Within DFT (r2SCAN), Hf4AuGaC2 [P-6m2, No. 187] is found to have a permittivity at 633 nm (ε1) of 2.0 and a permittivity at 633 nm (ε2) of 13. LaAu2Ge2 [P4/nmm, No. 129] was studied in DFT (r2SCAN), where its electrons per atom (filled shells, La 5d) equals 2.1, its band centre from the Fermi level (filled shells, La 5d) equals -2.73 eV, its electrons per atom (filled shells, La 4f) equals 0.2, its band centre from the Fermi level (filled shells, La 4f) equals -1.89 eV, its electrons per atom (filled shells, Au 5d) equals 9.5 and its band centre from the Fermi level (filled shells, Au 5d) equals -5.37 eV. Within DFT (r2SCAN), Ca3Ir2Cu2Si4 [Immm, No. 71] is found to have a nearest neighbours (Cu–Si) of 2.35 Å, a nearest neighbours (Ir–Si) of 2.40 Å, a nearest neighbours (Ca–Si) of 3.08 Å and a nearest neighbours (Ca–Cu) of 3.10 Å. Within r²SCAN shifted to the HSE06 gap + SOC, BiTiNbO6 [P-31c, No. 163] is found to have a refractive index at 589 nm (across c) of 2.57 and a refractive index at 589 nm (along c) of 2.54. Ba3Zn4Ge4 [Immm, No. 71] was studied in DFT (r2SCAN), where its mean Bader charge (Ba) equals 1.23 e, its mean Bader charge (Zn) equals 0.00 e and its mean Bader charge (Ge) equals -0.93 e. Within DFT (r2SCAN), FeCo6Ge [P-6m2] is found to have a site moments (Fe) of 2.93 μB and a site moments (Ge) of -0.05 μB. Within DFT (r2SCAN), YHf2Ir3 [P4/mmm, No. 123] is found to have a reflectance (450 nm) of 41 %, a reflectance (550 nm) of 48 %, a reflectance (633 nm) of 55 % and a reflectance (650 nm) of 56 %. Within DFT (r2SCAN), LaFeRhSi2 [I-4m2, No. 119] is found to have a formation energy of -0.79 eV per atom. Within GW (G0W0@r²SCAN), CdZnTeSe [Cc, No. 9] is found to have a calculated band gap of 1.99 eV. Ba2SiSe5 [Cm] was studied in r²SCAN+rVV10 shifted to the HSE06 gap, where its calculated onset above band gap equals 0.38 eV, its onset of direct absorption at 10 per μm equals 3.48 eV, its direct absorption at 589 nm equals 0.88 per μm and its efficiency of an ideal solar cell 0.5 μm thick by direct absorption equals 18.1 %. La2NiSi3 [Fmmm, No. 69] was studied in DFT (r2SCAN), where its elastic constant (C44) equals 59.2 GPa, its elastic constant (C55) equals 69.1 GPa and its elastic constant (C66) equals 61.8 GPa. Sc6GeAs2Se3 [C2/m, No. 12] was studied in DFT (r2SCAN), where its mean interband ε2 from 800 to 2500 nm equals 3.4. LaFeCo3B [P6/mmm, No. 191] was studied in DFT (r2SCAN), where its states at the Fermi level equals 0.74 per eV per atom. C9H15F3O3 [P6_3, No. 173] was studied in DFT (r2SCAN), where its r2SCAN gap without the coupling equals 5.38 eV. MgCuSi [C2/m, No. 12] was studied in DFT (r2SCAN), where its permittivity at 633 nm (ε1) equals 1.9 and its permittivity at 633 nm (ε2) equals 21. Y6Ag5In [Cmmm, No. 65] was studied in DFT (r2SCAN), where its elastic constant (C44) equals 35.3 GPa, its elastic constant (C55) equals 38.3 GPa and its elastic constant (C66) equals 22.6 GPa. Na2PbUS4 [P2/m] was studied in DFT (r2SCAN), where its electron mass (along b) equals 2.9 m_e and its electron mass (along a) equals 3.8 m_e. Sr8CuAg2 [Cm, No. 8] was studied in DFT (r2SCAN), where its nearest neighbours (Sr–Ag) equals 3.19 Å and its nearest neighbours (Sr–Cu) equals 3.24 Å. Y2CoSb [P2_1/m, No. 11] was studied in DFT (r2SCAN), where its nearest neighbours (Co–Sb) equals 2.71 Å and its nearest neighbours (Y–Co) equals 2.88 Å. Within DFT (r2SCAN), ZrTaW4 [F-43m, No. 216] is found to have a unscreened plasma energy of free electrons of 5.01 eV, a lowest plasmon of 21.56 eV, a sunlight absorbed by an opaque piece of 43 %, a daylight through a 10 nm film of 12 % and a mean interband ε2 from 800 to 2500 nm of 18. Mg2RhGeSi [C2/m, No. 12] was studied in DFT (r2SCAN), where its mean Bader basin volume (Mg) equals 6.3 Å³, its mean Bader basin volume (Rh) equals 24.7 Å³, its mean Bader basin volume (Ge) equals 31.4 Å³ and its mean Bader basin volume (Si) equals 16.5 Å³. La2PtAg3 [Pmm2] was studied in DFT (r2SCAN), where its unscreened plasma energy of free electrons equals 3.99 eV, its least unscreened plasma energy over polarisations equals 3.52 eV, its lowest plasmon equals 10.35 eV, its plasmonic quality −ε1/ε2 at 633 nm equals 0.36, its sunlight absorbed by an opaque piece equals 40 % and its daylight through a 10 nm film equals 40 %. Ba2Ca2Sb2F [I4/mmm, No. 139] was studied in r²SCAN+rVV10, where its shear modulus equals 25.3 GPa, its Young's modulus equals 62.6 GPa, its Poisson ratio equals 0.24, its density equals 4.78 g/cm³, its hydrostatic bulk modulus equals 39.7 GPa and its universal anisotropy index equals 0.23. EuCu2Ga3 [P6/mmm, No. 191] was studied in DFT (r2SCAN), where its net magnetic moment equals 0.00 μB per atom.